r2SCAN run on low-density a-InGaZnO₄ model with ρ = 4.75 g·cm⁻³, O atom (bonded to 1 In and 2 Zn at 1.86 to 2.00 Å), defect-free, quenched sample 1 (remark: such values missed their lab check; a learned potential made the glass) finished: quadrupole coupling C_Q of ¹⁷O = 4.72 MHz, field-gradient asymmetry η = 0.57